With r2SCAN meta-GGA, we obtain for VNb5Sn2 [P-4m2] (+1.6% biaxial strain in the (100) plane) (remark: doubtful: the cells may differ in a second way, such as a distortion that only some of them made, so their differences needn't come from the stated change) a density of states within about 0.2 eV of the Fermi energy of 1.185 states/eV per atom, an E_strained − E_unstrained of 3.398 meV/atom and a half-trace of the in-plane stress tensor (compression negative) of 3.697 GPa.